Calculated properties

amorphous InGaZnO4 (cooled at 3 K/ps), O atom (neighbours Ga at 1.93 Å (which has 4 O), Ga at 1.98 Å (5 O), Zn at 2.06 Å (4 O), In at 2.33 Å (6 O); 2.44 Å from the defect) at an O vacancy (charge 0; the missing O was bonded to 1 In, 1 Ga and 2 Zn; nearest metals Zn at 1.4 Å, Zn at 1.7 Å, In at 2.3 Å, Ga at 2.7 Å and Ga at 3.1 Å) | r²SCAN (remark: not checked against measurements; a learned potential made the glass; includes a lasting rearrangement of the glass; with the core hole its sign may differ) | initial-state O 1s core-level binding energy shift relative to the O average in the defect-free film: 0.86 eV | initial-state contribution to the O 1s binding energy shift, referenced to the same atom with no defect present: 0.73 eV